DFT results

At the vdW-DF-cx level, Hg2SnGeAs2P2 [C2] (remark: doubtful: it includes the strain energy of another functional's geometry) shows an energy of mixing from Hg2SnGeP4 and Hg2SnGeAs4 in the I-4 structure of 5.012 meV/atom.